formula, space group, case, functional, result
orthorhombic TiNiSi, Pnma, -, PBEsol, formation energy -0.91 eV per atom
zinc-blende InP, F-43m, "neutral P vacancy, 32-atom cell", HSE06, theoretical gap between filled and empty levels 0.000 eV